Calculated properties

Q: What does harmonic transition-state theory on optB88-vdW//rev-vdW-DF2 give for CH3CH2I* → C2H5* + I* on Mo(110) precovered with 1.7 C6H6/nm² (surface cell area 1.75 nm²) (remark: the same calculation in rev-vdW-DF2 missed its lab check on clean surfaces' barriers; any barrier to entering the layer is left out; further bonds break past the saddle)?
A: The log10(sr) at 300 °C, with sr the reactive sticking coefficient without blocking by the layer is 0.0.

Task: estimate the DFT-r2SCAN result for Mo diffusion along the symmetric tilt grain boundary of hcp Ru with boundary plane (10-11) and tilt axis [1-210] (remark: this method missed its lab check).
Answer: ΔE_sub of Mo relative to the most stable Mo state there 0.00 eV and relative energy of the substitutional Mo–vacancy pair on Ru sites, referenced to the most stable Mo state there 1.98 eV

Task: estimate the dielectric-dependent range-separated hybrid r²SCAN result for Zn on Hf's site in free-standing monolayer 1T-HfS2 (remark: such values missed their lab check).
Answer: (2+/0) charge transition level above the VBM 0.74 eV, (2+/0) charge transition level below the CBM 2.31 eV, (+2/0) charge transition level relative to the vacuum level -6.75 eV, (0/2-) charge transition level above the VBM 1.52 eV, (0/2-) charge transition level below the CBM 1.54 eV and (0/-2) charge transition level relative to the vacuum level -5.98 eV

Task: estimate the rev-vdW-DF2//r²SCAN+rVV10 result for the reaction Si(OiPr)4* + 4 H* (on O) → Si vacancy holding 4 H + Si(OiPr)4(g) at a top Si atom (originally bonded to 4 O) on amorphous SiO2 with 1.4 free OH per nm² (1.45 nm² surface cell) (remark: not checked against measurements; a state may be metastable; another Si also takes a fifth neighbour, which the equation doesn't show; one patch of a glass that a learned potential made; the site is in a strained three-membered ring; the surface is metastable, as it has a lower form).
Answer: E_des of the etch product 1.16 eV

Task: estimate the DFT-r2SCAN result for an interstitial Mg solute atom in hydrogenated amorphous silicon carbonitride SiCN:H (21% H) (defect charge 0, energetically preferred site of each cell, arithmetic mean over cells) (remark: this method missed its lab check; the glass is a bond-switching model; the guest binds to a flaw of the glass in some cells).
Answer: dNN of Mg 1.96 Å

Q: What does HSE06 ΔSCF on r²SCAN+rVV10 geometries give for an N atom (in C8H25HfN4; bonded to H, 2 C and Hf; donating an H bond to N) of reacted Hf(NMe2)4 (turned into C8H25HfN4 (with H from the slab, on F)) on GaN(10-10), with one F on each top Ga and one H on each top N (surface coverage 1.01 nm⁻²) (remark: its lab check passed, but had no case like this; other products may be lower)?
A: The binding energy Eb of the nitrogen 1s level with respect to the vacuum level of the surface without adsorbates (calibrated to one measured line) is 405.52 eV and the N 1s chemical shift referenced to the substrate's own N 1s line is 1.64 eV.

Task: estimate the PBEsol (partly with r²SCAN force constants) + T-matrix and Boltzmann transport result for gallium-site tungsten in α-gallium sesquioxide (defect charge +3, conc. 1E20 cm-3, w/o free-carrier scattering, directional avg.) (remark: the same calculation in r2SCAN missed its lab check on dopants that give free carriers; the defect's scattering is probably a little low).
Answer: phonon thermal conductivity at room temperature with mean free paths limited to 20 nm by boundary scattering 4.76 W m-1 K-1, phonon thermal conductivity at room temperature with mean free paths limited to 100 nm by boundary scattering 6.72 W m-1 K-1 and phonon thermal conductivity at room temperature with mean free paths limited to 1000 nm by boundary scattering 9.48 W m-1 K-1

Q: What does PBEsol on r²SCAN geometries give for an excess Ga atom in non-crystalline La2O3 (q = +1, midgap Fermi level, mean over the most stable site in each supercell) (remark: not checked against measurements; a learned potential made the glass; the glass settled further in some cells; charge or spin leaves the guest in some cells; this method may prefer other sites)?
A: The heat of solution relative to bulk Ga is -0.35 eV and the solution energy with a gas-phase Ga atom as reference is -3.41 eV.

Task: estimate the DFT-PBEsol result for the band of the O-H stretch of hydrogen-bonded OH bonded to Ga and In (one mode per cell) at the reacting site after the step O-H* + O-MoO2Cl* → (O)2MoO2* + HCl (earlier: MoO2Cl2 binds at O-H and loses Cl as HCl) on amorphous InGaZnO4 with a surface OH density of 6.9 nm⁻² (cell area 1.2 nm²) (remark: such values missed their lab check in r2SCAN+rVV10; one small patch, and a learned potential made the glass; the product may have lower forms).
Answer: vibrational frequency in the harmonic approximation 3141 1/cm

Task: estimate the DFT-r2SCAN result for a Zn atom (bonded to 4 O; 3.50 Å from the defect) at an O vacancy holding one H (charge +1; as H on metal; the missing O was bonded to 2 In and 2 Zn; nearest metals Zn at 1.7 Å, In at 2.2 Å, In at 2.5 Å, Zn at 2.7 Å and Ga at 3.2 Å) in amorphous indium gallium zinc oxide with an atomic ratio of In:Ga:Zn = 1:1:2 (remark: such values missed their lab check; a learned potential made the glass).
Answer: ⁶⁷Zn NQCC (C_Q) -25.5 MHz and asymmetry parameter η of the electric field gradient tensor 0.31

Q: What does ωB97M-V/SMD//B3LYP-D4 give for the aqueous cleavage of the Si-O bond of Si-OH at a corner of the cage Si4O6, whose other corners bear H (a cluster model of SiO2) by water (model with 3 extra explicit waters, reacting associatively in pure water) (remark: this method missed its lab check)?
A: The Gibbs free energy of the reactant complex relative to the separated reactants at 25 °C is 12.8 kJ/mol, the relative Gibbs energy of TS1 (Si-O formation, 25 °C, separated reactants taken as zero) is 35.7 kJ/mol, the free energy of intermediate 1 (adduct) at 25 °C with respect to the separated reactants is 24.7 kJ/mol, the ΔG(IM2) relative to isolated reactants (adduct, T = 25 °C) is 49.2 kJ/mol, the G(INT3, adduct) − G(separated reactants) at 25 °C is 25.6 kJ/mol and the free energy of the Si–O bond-breaking transition state TS4 relative to the isolated reactants at 25 °C is 33.2 kJ/mol.

Task: estimate the r²SCAN+rVV10 result for the ligand transfer F* + HCl → Cl* + HF, which hands Cl to the added Zn atom (originally bonded to 5 F) on ZnF2(110) + 1 ZnF2 unit (1.65 nm² surface cell).
Answer: qTS(F) of the reacting atom (Bader) -0.75 e, qTS(H) of the reacting atom (Bader) 0.51 e and qTS(Cl) of the reacting atom (Bader) -0.45 e

Task: estimate the PBEsol ΔSCF on r²SCAN+rVV10 geometries result for a C atom (in C12H29N3Ta; bonded to N and 3 C) of the adsorbed product of the step Ta(NtBu)(NEt2)3 → Ta(NtBu)(NEt2)2* + NEt2* on clean TiN(100) slab (surface coverage 0.86 nm⁻²) (remark: its lab check passed, but had no case like this; the product may have lower forms; the hole is probably overscreened in this small cell).
Answer: C 1s binding energy (referenced to the Fermi level, calibrated to one measured line) 287.07 eV

Task: estimate the G0W0@ωB97X-D3(BJ)//ωB97X-D3(BJ) result for gaseous GaBr3(PMe3) (name: tribromo(trimethylphosphine)gallium) (remark: not checked against measurements).
Answer: binding energy of occupied level 14, counted from the highest, with levels of like energy grouped 23.5 eV, binding energy of occupied level 15, counted from the highest, with levels of like energy grouped 23.7 eV, binding energy of occupied level 16, counted from the highest, with levels of like energy grouped 25.9 eV, binding energy of occupied level 17, counted from the highest, with levels of like energy grouped 26.4 eV, binding energy of occupied level 18, counted from the highest, with levels of like energy grouped 26.4 eV and binding energy of occupied level 19, counted from the highest, with levels of like energy grouped 26.5 eV

Q: What does RPBE//rev-vdW-DF2 give for the reaction Al(CH3CH(CH2)CH3)Cl2* → Al(CH3CH(CH2)CH3)Cl* + Cl* on Al-terminated NiAl(100)?
A: The energy barrier for the surface reaction from the adsorbed initial state is 0.19 eV and the energy of the activated complex relative to the reactant in the gas phase is -1.40 eV.

Q: What does optB86b-vdW on r²SCAN geometries give for a lithium substitutional in elemental tantalum [Im-3m] (remark: not checked against measurements)?
A: The heat of solution of Li from bulk lithium is 1.66 eV.